Simulation summary

Task: estimate the result of a mean-field microkinetic model on rev-vdW-DF2 (worse than guessing on published processes) for thermal ALD of ZrAl3 on Al-terminated D023-ZrAl3(110) from ZrBr4, then AlH3(N(CH3)3) (doses: 10 Pa for 2 s then 100 Pa for 10 s, with 5 s purges) (remark: this model missed its lab check; some by-products' volatility is assumed; the cycles deposit an excess of the co-reactant's metal, off the film's composition; the co-reactant alone keeps depositing its own metal).
Answer: net Al growth per cycle (200 °C) 1.2e+06 atoms/nm² and net Zr growth per cycle (200 °C) 2.1 atoms/nm²

Q: What does a mean-field microkinetic model on r2SCAN+rVV10//rev-vdW-DF2 (worse than guessing on published processes) give for thermal ALD of RuAl on Al-terminated RuAl(100) from Ru(CO)5, then Al(CH3)2Cl, then H2 (doses: 10 Pa for 2 s then 100 Pa for 10 s then 100 Pa for 10 s, with 5 s purges) (remark: this model missed its lab check; growth from the precursor alone may be false; the model has no sink for the precursor's carbon, so any that stays limits growth; the cycles deposit an excess of the co-reactant's metal, with solid Al2O3 favoured; the co-reactant alone keeps depositing its own metal; not yet steady)?
A: The net Al growth per cycle (300 °C) is 1.6 atoms/nm² and the net Ru growth per cycle (300 °C) is 0.00 atoms/nm².

Task: estimate the result of a mean-field microkinetic model on optB88-vdW//rev-vdW-DF2 (worse than guessing on published processes) for thermal ALD of CuAl2 on Al-terminated θ-CuAl2(001) from Cu(hfac)(cod), then Al(CH3)3 (doses: 10 Pa for 2 s then 100 Pa for 10 s, with 5 s purges, cod: 1,5-cyclooctadiene, hfac: hexafluoroacetylacetonate) (remark: this model missed its lab check; the precursor already loosens a ligand as it lands; the model has no sink for the precursor's carbon, so any that stays limits growth; saturation is unsure, as dense layers rebuild the surface; no growth of CuAl2, with solid C favoured; that may be false, as this functional puts deposition too far uphill).
Answer: net Al growth per cycle (200 °C) 0.00 atoms/nm² and net Cu growth per cycle (200 °C) 0.00 atoms/nm²